La2PdSi3 (space group No. 25), +3% equibiaxial strain in (001) by PET-MAD-S 1.6 (machine-learned potential) → lowest zone-center optical phonon frequency (negative if imaginary) 75.36 1/cm
RuPt (space group No. 123) by LDA → lowest zone-center optical phonon frequency (negative if imaginary) 166.8 1/cm
2H-SiC (space group No. 186), -1.5% equibiaxial strain in (11-20) by r2SCAN → lowest zone-center optical phonon frequency (negative if imaginary) 269.4 1/cm, average lattice thermal conductivity at room temperature 565.8 W/(m·K), basal-plane (⊥ c) lattice thermal conductivity at room temperature 588.3 W/(m·K), κph ∥ c at room temperature 520.6 W/(m·K), Tr(κL)/3 at room temperature with zero isotopic mass variance 647.2 W/(m·K); vs experiment: SiC (6H, P63mc): thermal conductivity = 4.9 W/(cm K) (single crystal, in the basal plane, 300 K, n-type, N impurity 1e17 per cm3, longitudinal heat flow); unstrained SiC (4H, P63mc): thermal conductivity = 4.9 W/(cm K), or 490 W/(m K) (300 K), thermal conductivity = 345 W/(m K) (single crystal, along c, 300 K, semi-insulating)
Zr5Co (space group No. 123), shear strain of +3% between the [100] and [001] directions by r2SCAN → lowest zone-center optical phonon frequency (negative if imaginary) 57.62 1/cm
NiAlGe (space group No. 129) by SG4 → lowest zone-center optical phonon frequency (negative if imaginary) 124.0 1/cm
Cd2Mg3ZnO6 (space group No. 1) by r2SCAN → lowest zone-center optical phonon frequency (negative if imaginary) 76.04 1/cm, average ε∞ 3.779, long-wavelength refractive index n∞ averaged over polarisation directions 1.944
Pt8NiPd (space group No. 83), +0.8% equibiaxial strain in (001) by CHGNet 0.3.0 (machine-learned potential) → lowest zone-center optical phonon frequency (negative if imaginary) 50.34 1/cm
Ba4Ge3O10 (space group No. 139) by PBEsol → lowest zone-center optical phonon frequency (negative if imaginary) 64.68 1/cm
Sc3AsS2Se4 (space group Cm), +2.25% uniaxial strain along [010], other dimensions held by rVV10 → lowest zone-center optical phonon frequency (negative if imaginary) 56.98 1/cm
PbSi5C2 (space group No. 38) by PET-OMAD-S (machine-learned potential) → lowest zone-center optical phonon frequency (negative if imaginary) 72.49 1/cm
SrPbLaTaO6 (space group No. 8) by SevenNet-0 (machine-learned potential) → lowest zone-center optical phonon frequency (negative if imaginary) 28.02 1/cm
CaAgZnSi2 (space group I-4m2), +3% biaxial strain in the (001) plane, other dimensions held by HSE06 → lowest zone-center optical phonon frequency (negative if imaginary) 78.89 1/cm